Calculated properties

Formula & Symmetry & Method & Result \\
\hline
rhombohedral Ni$_{2}$RhSn$_{4}$ & R-3m & DFT-r2SCAN & orbital-resolved DOS at E$_{F}$ for Ni 3d (eV⁻¹ per Ni atom) 0.38; orbital-resolved DOS at E$_{F}$ for Rh 4d (eV⁻¹ per Rh atom) 0.45; orbital-resolved DOS at E$_{F}$ for Sn 5s (eV⁻¹ per Sn atom) 0.049; orbital-resolved DOS at E$_{F}$ for Sn 5p (eV⁻¹ per Sn atom) 0.25 \\
monoclinic Ag$_{4}$Ca$_{3}$Zn$_{2}$ & C2/m & DFT-r2SCAN & orbital-resolved DOS at E$_{F}$ for Ca 3d (eV⁻¹ per Ca atom) 0.46; orbital-resolved DOS at E$_{F}$ for Ag 4d (eV⁻¹ per Ag atom) 0.029; orbital-resolved DOS at E$_{F}$ for Zn 3d (eV⁻¹ per Zn atom) 0.005 \\
Pd6Ag5Te & Immm & DFT-r2SCAN & orbital-resolved DOS at E$_{F}$ for Pd 4d (eV⁻¹ per Pd atom) 0.26; orbital-resolved DOS at E$_{F}$ for Ag 4d (eV⁻¹ per Ag atom) 0.050; orbital-resolved DOS at E$_{F}$ for Te 5s (eV⁻¹ per Te atom) 0.065; orbital-resolved DOS at E$_{F}$ for Te 5p (eV⁻¹ per Te atom) 0.59 \\
Ru5PtAl6 & Immm & DFT-r2SCAN & orbital-resolved DOS at E$_{F}$ for Ru 4d (eV⁻¹ per Ru atom) 1.24; orbital-resolved DOS at E$_{F}$ for Pt 5d (eV⁻¹ per Pt atom) 0.26; orbital-resolved DOS at E$_{F}$ for Al 3p (eV⁻¹ per Al atom) 0.14 \\
orthorhombic BiCo$_{5}$Sc$_{12}$ & Immm & DFT-r2SCAN & orbital-resolved DOS at E$_{F}$ for Sc 3d (eV⁻¹ per Sc atom) 0.57; orbital-resolved DOS at E$_{F}$ for Co 3d (eV⁻¹ per Co atom) 0.36; orbital-resolved DOS at E$_{F}$ for Bi 6s (eV⁻¹ per Bi atom) 0.007; orbital-resolved DOS at E$_{F}$ for Bi 6p (eV⁻¹ per Bi atom) 0.090 \\
Fe5B2P & I4/mcm & DFT-r2SCAN & orbital-resolved DOS at E$_{F}$ for Fe 3d (eV⁻¹ per Fe atom) 0.76; orbital-resolved DOS at E$_{F}$ for B 2p (eV⁻¹ per B atom) 0.16; orbital-resolved DOS at E$_{F}$ for P 3p (eV⁻¹ per P atom) 0.19 \\
tetragonal Au$_{4}$Mg$_{3}$Mn & P4/mmm & DFT-r2SCAN & orbital-resolved DOS at E$_{F}$ for Mn 3d (eV⁻¹ per Mn atom) 0.36; orbital-resolved DOS at E$_{F}$ for Au 5d (eV⁻¹ per Au atom) 0.052 \\
orthorhombic Ir$_{4}$V$_{3}$W & Cmmm & DFT-r2SCAN & orbital-resolved DOS at E$_{F}$ for V 3d (eV⁻¹ per V atom) 1.16; orbital-resolved DOS at E$_{F}$ for W 5d (eV⁻¹ per W atom) 0.51; orbital-resolved DOS at E$_{F}$ for Ir 5d (eV⁻¹ per Ir atom) 0.35 \\
tetragonal Hg$_{5}$Mn$_{2}$ & P4/mbm & DFT-r2SCAN & orbital-resolved DOS at E$_{F}$ for Mn 3d (eV⁻¹ per Mn atom) 0.41; orbital-resolved DOS at E$_{F}$ for Hg 5d (eV⁻¹ per Hg atom) 0.010 \\
tetragonal AgVZn$_{2}$ & P4/mmm & DFT-r2SCAN & orbital-resolved DOS at E$_{F}$ for V 3d (eV⁻¹ per V atom) 0.63; orbital-resolved DOS at E$_{F}$ for Ag 4d (eV⁻¹ per Ag atom) 0.026; orbital-resolved DOS at E$_{F}$ for Zn 3d (eV⁻¹ per Zn atom) 0.006 \\
orthorhombic AgAlLi$_{4}$ & Immm & DFT-r2SCAN & orbital-resolved DOS at E$_{F}$ for Ag 4d (eV⁻¹ per Ag atom) 0.036; orbital-resolved DOS at E$_{F}$ for Al 3p (eV⁻¹ per Al atom) 0.69 \\
tetragonal In$_{2}$LaNi$_{9}$ & P4/mbm & DFT-r2SCAN & orbital-resolved DOS at E$_{F}$ for La 5d (eV⁻¹ per La atom) 0.32; orbital-resolved DOS at E$_{F}$ for La 4f (eV⁻¹ per La atom) 0.080; orbital-resolved DOS at E$_{F}$ for Ni 3d (eV⁻¹ per Ni atom) 0.80; orbital-resolved DOS at E$_{F}$ for In 5s (eV⁻¹ per In atom) 0.063; orbital-resolved DOS at E$_{F}$ for In 5p (eV⁻¹ per In atom) 0.27 \\